When CsPrMgCd2S5 in P3m1 (carriers: electrons) is calculated with a thermal average over PBEsol's bands (fitted to HSE06's), the electron conductivity mass m*_c from the HSE06 band structure is 0.277 m0.
When BeP2 in No. 14 (carriers: electrons) is calculated with a thermal average over PBEsol's bands (fitted to HSE06's), the electron conductivity mass m*_c from the HSE06 band structure is 0.489 m0.
We ran a thermal average over PBEsol's bands (fitted to HSE06's) on HgZn3S4 in P-43m (carriers: electrons) and found that its electron conductivity mass m*_c from the HSE06 band structure is 0.188 m0.
When GeSi4S6 in F-43m (carriers: both) is calculated with a thermal average over PBEsol's bands (fitted to HSE06's), the electron conductivity mass m*_c from the HSE06 band structure is 0.318 m0.
We ran a thermal average over PBEsol's bands (fitted to HSE06's, with spin-orbit coupling) on Th3P4-type Th3As4 (carriers: electrons) and found that its electron conductivity mass m*_c from the HSE06 band structure is 0.325 m0.
When Ga2CaO4 in No. 227 (carriers: electrons) is calculated with a thermal average over PBEsol's bands (fitted to HSE06's), the electron conductivity mass m*_c from the HSE06 band structure is 0.327 m0.
We ran a thermal average over PBEsol's bands (fitted to HSE06's, with spin-orbit coupling) on ScTeI in No. 59 (carriers: electrons) and found that its electron conductivity mass m*_c from the HSE06 band structure is 0.828 m0.
When Zn2GaTaN4 in I-4 (carriers: electrons) is calculated with a thermal average over PBEsol's bands (fitted to HSE06's, with spin-orbit coupling), the electron conductivity mass m*_c from the HSE06 band structure is 0.583 m0.
We ran a thermal average over PBEsol's bands (fitted to HSE06's, with spin-orbit coupling) on RhRbTe2 in No. 166 (carriers: electrons) and found that its electron conductivity mass m*_c from the HSE06 band structure is 0.259 m0.
We ran a thermal average over PBEsol's bands (fitted to HSE06's) on GaO in No. 61 (carriers: electrons) and found that its electron conductivity mass m*_c from the HSE06 band structure is 0.280 m0.
We ran a thermal average over PBEsol's bands (fitted to HSE06's) on Al5AsP4 in No. 82 (carriers: electrons) and found that its electron conductivity mass m*_c from the HSE06 band structure is 0.333 m0.
We ran a thermal average over PBEsol's bands (fitted to HSE06's) on TlRbO2 in No. 166 (carriers: electrons) and found that its electron conductivity mass m*_c from the HSE06 band structure is 0.313 m0.
We ran a thermal average over PBEsol's bands (fitted to HSE06's) on GeSi4O2S4 in No. 119 (carriers: both) and found that its electron conductivity mass m*_c from the HSE06 band structure is 0.564 m0 and its m*_h,cond (HSE06 bands) is 0.957 m0.
When GaAs (carriers: both) is calculated with a thermal average over PBEsol's bands (fitted to HSE06's), the electron conductivity mass m*_c from the HSE06 band structure is 0.066 m0.
We ran a thermal average over PBEsol's bands (fitted to HSE06's) on BaO in No. 194 (carriers: electrons) and found that its electron conductivity mass m*_c from the HSE06 band structure is 0.428 m0.
When 2H-MoSe2 is calculated with a thermal average over PBEsol's bands (fitted to HSE06's, with spin-orbit coupling), the electron conductivity mass m*_c from the HSE06 band structure is 0.590 m0.